Calculated properties

thortveitite (Sc2Si2O7) / r2SCAN / K0: 173 GPa
ScCuIn (P-62m, #189) / r2SCAN / K0: 94 GPa
RhGa3 (Cmcm, #63) / PBE / K0: 99 GPa
Sc6MgZnN2 (Fm-3m) / r2SCAN / K0: 104 GPa
UOCl4 (I4/m, #87) / r²SCAN+rVV10 / K0: 21 GPa
CaYbS2 (P4/mmm) / r2SCAN / K0: 63 GPa
Rb2WBr6Cl (I4_1/amd, #141) / r2SCAN / K0: 10 GPa
CdThV2O8 (I-4m2, #119) / r²SCAN+rVV10 / K0: 137 GPa
PbMgGe2O6 (R-3, #148) / r²SCAN+rVV10 / K0: 65 GPa
TlHgF2 (I4/mmm, #139) / r²SCAN+rVV10 / K0: 31 GPa
GaAl3O6 (P2, #3) / PBE / K0: 223 GPa
Ti4Ta5Ru9 (P-3m1, #164) / PBE / K0: 238 GPa
Ti3NbAl2 (P-3m1) / r2SCAN / K0: 130 GPa
BaSc2OF6 (Pm) / r2SCAN / K0: 97 GPa
double perovskite Ba2NiWO6 / r2SCAN / K0: 145 GPa
KBe2F5 (P31m, #157) / r²SCAN+rVV10 / K0: 29 GPa
NaIrGe4 (I4/mcm, #140), without spin polarization / r2SCAN / K0: 45 GPa
Ti10Mo3Al7 (R-3m, #166) / PBE / K0: 133 GPa
B2 NiAl (Pm-3m, #221) / PBE / K0: 161 GPa [experiment: bulk modulus = 166 GPa]
Pt3Cu6Zn9P2 (Amm2, #38) / r2SCAN / K0: 126 GPa
rutile-type ZrO2 (P42/mnm) / PBE / K0: 196 GPa [experiment: ZrO2 (ZrO2 type, 7-coordinated, P21/c): bulk modulus = 210 GPa]
LuOBr (Pmmn, #59) / r²SCAN+rVV10 / K0: 35 GPa
KTl2VO4 (P-1) / r²SCAN+rVV10 / K0: 21 GPa
KNaHfO3 (C2/c, #15) / r2SCAN / K0: 57 GPa
Gd2ScB6 (P6/mmm) / PBE / K0: 162 GPa
LaIrPtSi2 (P4/nmm, #129) / r2SCAN / K0: 166 GPa
La2PdIn8 (P4/mmm, #123) / r2SCAN / K0: 62 GPa
Cs2TaBr4F2 (C2/m) / r²SCAN+rVV10 / K0: 12 GPa
Ba2CeTaO6 (Fm-3m, #225) / r2SCAN / K0: 137 GPa
La6MgIn (Fm-3m, #225) / r2SCAN / K0: 35 GPa
scheelite CeGeO4 / r²SCAN+U / K0: 178 GPa
RuP3 (Im-3, #204) / PBE / K0: 152 GPa